hexagonal GaRuMg2 (space group P63/mmc)
functional: DFT (PBEsol)
near-Fermi-level density of states (DOS, window half-width ≈ 0.2 eV): 0.513 states/eV per atom
arithmetic mean of the Voigt and Reuss shear moduli: 38.24 GPa
E_VRH: 100.8 GPa
elastic constant C11: 164.4 GPa
elastic constant C12: 96.69 GPa
elastic constant C13: 57.21 GPa

Hf2Nb4CN5 (space group P3m1), neutral Hf vacancy (next to 6 N), 48-atom cell
functional: r2SCAN+SOC
near-Fermi-level density of states (DOS, window half-width ≈ 0.4 eV): 0.235 states/eV per atom